Ga7AlAs8 [Fmm2], Sn substituting for Ga (site 1 of 3), 1 in 21 / LDA / calculated largest gap near EF 0.380 eV / calculated ε(lowest unoccupied) − ε(highest occupied) 0.000 eV
SrMgAl4 [P-3m1], cadmium substituting for magnesium, 1 out of 9 / HSE06 (remark: doubtful) / electronic DOS in a window of about ±0.4 eV centered on the Fermi energy 0.424 states/eV per atom
Zr7TiN8 [P4/mmm], neutral interstitial hydrogen atom, periodic cell with 32 atoms / r2SCAN / maximum host-atom displacement 0.149 angstrom
Ag2InBSe4 [I-4] / SCAN+rVV10 / ΔEf -0.27 eV atom⁻¹
FePd3Cu [Cmcm], (110) surface, 7.6-Å-thick slab / PBEsol / work function φ 4.71 eV
UPb2 [Cmmm] / r2SCAN (remark: doubtful: it includes the strain energy of another functional's geometry) / ΔEf -0.09 eV atom⁻¹
WAlO4 [C2/m], Ir substituting for W, 1 in 6 / PBEsol / total spin moment per cell 1 Bohr magnetons / max. atomic spin moment ms 0.410 Bohr magnetons
CdZn3S3Se [P3m1], neutral vacant zinc site (next to 1 S and 3 Se), 32-atom supercell, elemental reference states / LAK (remark: doubtful: it includes the strain energy of another functional's geometry) / E_form 4.03 eV
Co3Cu4 [I4mm], (100) surface, 3.7 Å film / r2SCAN / electronic DOS in a window of about ±0.2 eV centered on the Fermi energy 0.646 states/eV per atom / max. atomic spin moment ms 2.105 Bohr magnetons
AlIn5P2As3Sb [Pm] / HSE06 (remark: doubtful: it includes the strain energy of another functional's geometry) / In6P2As3Sb–Al6P2As3Sb mixing energy (Pmm2 endmembers as reference) 7.332 meV atom⁻¹
Hf5Zn [P4/mmm], (110) surface, 4.4-Å-thick slab / r2SCAN+D3(BJ) / work function φ 4.16 eV
Pb4SnS3Se2 [Cm], (010) surface, 6.3-Å-thick slab / PBEsol / conduction band minimum below the vacuum level 3.98 eV
La3Co3Bi [P63/m], (0001) surface, 10.6-Å-thick slab / HSE06 / calculated energy gap 0.00 eV
SrAgCu [P-6m2] / r2SCAN / ΔEf -0.14 eV atom⁻¹
GeSi3 [P-4m2], (100) surface, film thickness: 13.6 Å, termination: H / LDA / conduction band minimum below the vacuum level 3.58 eV
TaWS3Se [Pm] / vdW-DF2 / electronic DOS in a window of about ±0.2 eV centered on the Fermi energy 0.429 states/eV per atom
TaPd2, (001) film, about 12 Å thick, with Ag for the outermost Pd / r2SCAN / work function φ 4.39 eV
MgCuSb [P63mc], (10-10) surface, 15.0-Å-thick slab / HSE06 (remark: doubtful: it includes the strain energy of another functional's geometry) / surface energy 0.87 J m⁻²
La2NiZnO6 [C2/m], neutral vacant zinc site, periodic cell with 40 atoms / MS1 / total spin moment per cell 2 Bohr magnetons / max. atomic spin moment ms 0.113 Bohr magnetons
VW [Cmmm], (100) surface, 4.6-Å-thick slab / PBEsol / electronic DOS in a window of about ±0.2 eV centered on the Fermi energy 1.834 states/eV per atom
Ti2Rh4Ni2B [I4/mmm] / PET-OMat-S (machine-learned potential) / V/N 12.9 Å^3/atom
YRu2Ga2B [P4/mmm], cobalt substituting for ruthenium, 1 out of 8 / PBEsol / substitution energy 0.28 eV
Pt2AuZn7 [P3m1], Al substituting for Pt (8-fold site), 1 in 6 / HISS (remark: doubtful) / electronic DOS in a window of about ±0.4 eV centered on the Fermi energy 0.236 states/eV per atom
HfNb2P [Cmcm], (010) surface, 9.8 Å film / r2SCAN / average nearest-neighbor distance 2.581 angstrom / film thickness (nucleus to nucleus) 8.664 angstrom / separation of the closest pair of atoms 2.526 angstrom
wurtzite BP, (10-10) surface, 8.3-Å-thick slab / HSE06@PBE / conduction band minimum below the vacuum level 4.06 eV
Ti5Ge3N [P63/mcm], neutral antisite nitrogen on the germanium sublattice, periodic cell with 36 atoms / PBEsol / electronic DOS in a window of about ±0.4 eV centered on the Fermi energy 0.601 states/eV per atom
double perovskite Ba2ScSbO6, bismuth substituting for antimony, 1 out of 4 / HSE06 (remark: doubtful: it includes the strain energy of another functional's geometry) / substitution energy 2.99 eV
AuAg4Ga [Amm2], aluminum substituting for gallium, 1 out of 6 / BEEF-vdW / electronic DOS in a window of about ±0.4 eV centered on the Fermi energy 0.268 states/eV per atom
Pt2SnBi [Pmmn] / PBEsol / V/N 21.3 Å^3/atom
CsIBr2 [R-3m], (11-20) surface, 12.8-Å-thick slab / r2SCAN / surface energy 0.08 J m⁻²
NbPtCu [P-6m2], neutral vacant niobium site, 36-atom supercell, elemental reference states / r2SCAN (remark: doubtful) / E_form 3.31 eV
Sr3ScTi2O9 [P-3m1], N substituting for O (next to 2 Ti), 1 in 18 / r2SCAN / substitution energy 5.07 eV